{"formula": "beta-iron monoboride", "case": "-2.4% biaxial strain in the (100) plane", "xc": "DFT-PBE", "longest Fe bond length in the first coordination shell [Å]": 2.186, "out-of-plane strain normal to (100) [%]": 2.848}
{"formula": "Co4 Fe5 Ni1", "sg": "Cmmm", "case": "+1.6% biaxial strain in the (001) plane", "xc": "DFT-PBEsol", "longest Fe bond length in the first coordination shell [Å]": 2.442, "out-of-plane strain normal to (001) [%]": -2.436}
{"formula": "berthierite (FeSb2S4)", "sg": "Pnma", "case": "+1.2% biaxial strain in the (001) plane", "xc": "DFT-r2SCAN", "longest Fe bond length in the first coordination shell [Å]": 2.403, "out-of-plane strain normal to (001) [%]": -1.154}
{"formula": "Fe5 Ni1", "sg": "C2/m", "case": "+2.4% uniaxial strain along [010]", "xc": "DFT-PBEsol", "longest Fe bond length in the first coordination shell [Å]": 2.450, "mean strain normal to the load axis [%]": -0.987}
{"formula": "Fe1 Ni1 Si2", "sg": "P21", "case": "-4.5% biaxial strain in the (001) plane", "xc": "DFT-PBE", "longest Fe bond length in the first coordination shell [Å]": 2.891, "out-of-plane strain normal to (001) [%]": 4.525}
{"formula": "Fe2 O5 Sr3", "sg": "Immm", "case": "+1% biaxial strain in the (001) plane", "xc": "DFT-PBEsol", "longest Fe bond length in the first coordination shell [Å]": 1.912, "out-of-plane strain normal to (001) [%]": -0.546}
{"formula": "Co2 Fe1 Mn1 Ni4", "sg": "Pmm2", "case": "+1.2% uniaxial strain along [001]", "xc": "DFT-PBEsol", "longest Fe bond length in the first coordination shell [Å]": 2.475, "mean strain normal to the load axis [%]": -0.422}
{"formula": "Co3 Fe4 Mn1", "sg": "Cmm2", "xc": "DFT-PBE", "longest Fe bond length in the first coordination shell [Å]": 2.474}
{"formula": "Fe1 Ni1", "sg": "Pmmn", "case": "-2% biaxial strain in the (001) plane", "xc": "DFT-PBEsol", "longest Fe bond length in the first coordination shell [Å]": 2.628, "out-of-plane strain normal to (001) [%]": 2.005}
{"formula": "Co2 Fe5", "sg": "Fmmm", "case": "-2.4% biaxial strain in the (001) plane", "xc": "DFT-PBE", "longest Fe bond length in the first coordination shell [Å]": 2.481, "out-of-plane strain normal to (001) [%]": 1.601}
{"formula": "ordered Cs0.5K0.5Fe2As2", "sg": "Cmmm", "xc": "DFT-PBE", "longest Fe bond length in the first coordination shell [Å]": 2.342}
{"formula": "Fe3 Mn1", "sg": "C2/m", "case": "+0.75% uniaxial strain along [100]", "xc": "DFT (LDA)", "longest Fe bond length in the first coordination shell [Å]": 2.417, "mean strain normal to the load axis [%]": -0.158}
{"formula": "Fe1 P2 S6 V1", "sg": "C2", "case": "at 4 GPa", "xc": "rVV10", "longest Fe bond length in the first coordination shell [Å]": 2.638, "volume strain εV [%]": -8.301}
{"formula": "Co1 Fe3 Ni5 Pt3", "sg": "Pmm2", "case": "-0.75% biaxial strain in the (001) plane", "xc": "DFT-PBE", "longest Fe bond length in the first coordination shell [Å]": 2.701, "out-of-plane strain normal to (001) [%]": 0.859}
{"formula": "Fe1 Mo1 Ni2", "sg": "Pmmm", "case": "+2% biaxial strain in the (001) plane", "xc": "DFT-PBEsol", "longest Fe bond length in the first coordination shell [Å]": 2.594, "out-of-plane strain normal to (001) [%]": -1.208}
{"formula": "FeGe2", "sg": "Fmmm", "xc": "DFT-PBEsol", "longest Fe bond length in the first coordination shell [Å]": 2.517}